WPt5 [R32] by EAM (force field) (remark: without LO-TO splitting) -> highest zone-center phonon 151 cm⁻¹
cubic InPd₃ [Pm3̄m, #221] by vdW-DF-C09 -> density of states within about 0.2 eV of the Fermi level 0.803 states/eV per atom, mean Fermi velocity 3.499 10⁵ m/s